Calculated properties

Within transition-state theory on r2SCAN+rVV10, the reaction NH3 → NH2* + H* (dissociative adsorption) on InP(110) surface without adsorbates (lateral cell area of 1.47 nm²) (remark: this method missed its lab check on barriers) is found to have a log10 of the rate of crossing the barrier in s⁻¹ (from the gas at 1 Torr, per free site, 300 °C) of -4.2, a log10 of the rate of crossing the barrier in s⁻¹ (from the gas at 1 Torr, per free site, 400 °C) of -3.3, a log10 of the rate constant of crossing the barrier in s⁻¹ (from the adsorbed state, 100 °C) of -13.0, a log10 of the rate constant of crossing the barrier in s⁻¹ (from the adsorbed state, 200 °C) of -7.7, a log10 of the rate constant of crossing the barrier in s⁻¹ (from the adsorbed state, 300 °C) of -4.2 and a log10 of the rate constant of crossing the barrier in s⁻¹ (from the adsorbed state, 400 °C) of -1.7.
A Zn atom (neighbours O at 1.98, 1.99, 2.01 and 2.01 Å; nearest metal Ga at 3.29 Å; 2.78 Å from the defect) at interstitial H (charge +1; as a hydroxyl; nearest metals Ga at 2.5 Å, In at 2.7 Å, Zn at 2.8 Å, Ga at 3.1 Å and In at 3.1 Å) in amorphous In-Ga-Zn-O (In:Ga:Zn = 3:2:1) was studied in LAK on r2SCAN geometries (remark: such values missed their lab check; a learned potential made the glass; includes a lasting rearrangement of the glass), where its quadrupole coupling C_Q of ⁶⁷Zn equals -11.6 MHz and its field-gradient asymmetry η equals 0.63.
Within LAK on r2SCAN geometries, a Ga atom (bonded to 4 O; 2.63 Å from the defect) at an O vacancy (charge 0; the missing O was bonded to 2 Ga and 1 Zn; nearest metals Ga at 1.6 Å, Zn at 1.7 Å, Ga at 2.2 Å, Ga at 2.6 Å and In at 3.3 Å) in amorphous In-Ga-Zn-O (In:Ga:Zn = 1:4:1) (remark: such values missed their lab check; a learned potential made the glass) is found to have a quadrupole coupling C_Q of ⁷¹Ga of -17.6 MHz.
adsorption of H2O2 on fluorinated anatase TiO2(101) bearing 5.2 terminal and 5.2 bridging F per nm² (molecular adsorption, coverage 0.86 nm⁻²) was studied in r2SCAN+rVV10, where its deformation energy of the surface equals 0.73 eV, its deformation energy of the adsorbate equals 0.02 eV, its interaction energy of the deformed adsorbate and surface equals -1.19 eV, its nonlocal dispersion term of the adsorption energy equals -0.19 eV, its zero-point energy change on adsorption equals 0.09 eV and its highest harmonic wavenumber of the adsorbate equals 3652 cm-1.
Within DFT-PBEsol, the Li_Zn-V_Zn associate in zinc-blende ZnS (at the lowest point of the migration energy curve) (remark: the pair may not be bound; not checked against measurements) is found to have a relaxation volume (charge -3, Fermi level at the valence band top) of -9.5 Å³ and a relaxation volume (charge -3, Fermi level at the conduction band bottom) of -35.8 Å³.
P-doped GaN (P63mc, 2.78% of N sites substituted, 1.2×10²¹ cm⁻³) (periodically repeated neutral dopants, lattice constants fixed at the undoped r2SCAN values, no SOC) was studied in HSE06 on r2SCAN geometries (remark: not checked against measurements), where its dopant scattering potential for electrons (rms matrix element times cell volume, between states 0.61 Å⁻¹ apart and 1.21 eV from the band edge) equals 26 eV Å³.
Within ωB97M-V/C-PCM//B3LYP-D4, the aqueous cleavage of the Ge-Ge bond of Ge(OH)3-GeH3 (a cluster model of germanium) by acid hydrolysis with H3O⁺ (3 further explicit waters, etchant at 1 mol/L, associative path) (remark: this method missed its lab check; probably too high, as the hydronium must stay beside the bond) is found to have a Gibbs energy of the reactant complex relative to the separated reactants (25 °C) of 14.7 kJ/mol, a Gibbs energy of the first transition state relative to the separated reactants (Ge-O forms and H transfer, 25 °C) of 37.8 kJ/mol, a Gibbs energy of the first intermediate relative to the separated reactants (adduct, 25 °C) of 40.7 kJ/mol, a Gibbs energy of the second transition state relative to the separated reactants (Ge-Ge breaks and 2 H transfers, 25 °C) of 229.6 kJ/mol, a Gibbs energy of the second intermediate relative to the separated reactants (with the bond broken and a new group on the center, 25 °C) of 235.2 kJ/mol and a Gibbs energy of the product complex relative to the separated reactants (25 °C) of 51.7 kJ/mol.
Within HSE06 on r2SCAN geometries, an O atom (bonded to 3 Ga at 1.85 to 1.95 Å) (the 3rd highest in coupling of 4 such) in Ga2O3 in the amorphous state (quenched structure 7, no defects) (remark: such values missed their lab check; a learned potential made the glass) is found to have a quadrupole coupling C_Q of ¹⁷O of 5.57 MHz.
Within r2SCAN + one-dimensional multiphonon theory with HSE06 coupling, the Ga_Zn-V_O associate in wurtzite zinc(II) oxide (μ_tot(q = +2) = 1 μB, μ_tot(q = +1) = 0 μB) (remark: one charge is never the lowest (negative U); the pair isn't bound at some charges; one charge would lose its carrier to a band; near or past the s-wave limit, so it only shows fast capture; such values missed their lab check badly, and real capture can be far faster) is found to have a direct multiphonon capture cross-section at 300 K (electron capture at charge +2) of 3e-12 cm².
The reaction OH(surface) + 1/2 Cl2(g) → Cl(surface) + 1/2 O2(g) + 1/2 H2(g) on hydroxylated, reconstructed tetragonal SrTiO3(001) with a SrO termination, twofold Sr-bridging OH and lattice OH, following replacement of 5.0 OH per nm² by Cl (A = 1.21 nm² per surface cell) was studied in r2SCAN+rVV10 (remark: not checked against measurements; a rebuilt layer, which a real surface needn't reach), where its mean reaction energy (from zero up to this coverage) equals 0.74 eV.
Y on Hf's site next to interstitial Cu in monoclinic HfO2 (P21/c) (charge +1, spin 1/2, about C1 symmetry, nucleus: O with 1 Cu at 1.92 Å and 3 Hf at 2.14 to 2.21 Å, 1.92 Å from the atom with the most spin) was studied in DFT-HSE06, where its net p spin on the atom (in its PAW sphere) equals 0.077 electrons.
Within rev-vdW-DF2, the band of the antisymmetric C-H stretch of CH3 bonded to Si (6 modes per cell) at the reacting site before the step O-SiMe3* + Al2Me6 → O-Al2Me5* + SiMe4 (earlier: SiMe3(NMe2) binds at O-H and loses NMe2 as HNMe2) on hydroxylated α-Al2O3(0001) slab bearing 15.3 bridging OH per square nanometer of surface (A_cell = 1.4 nm²) is found to have a mean length of the stretching bonds of 1.104 Å.